DFT results

V₄NiPd (space group Cmmm), +3% equibiaxial strain in (001), other strain components zero
functional: rMS-RPBEl
electronic DOS in a window of about ±0.2 eV centered on the Fermi energy: 1.119 states/eV per atom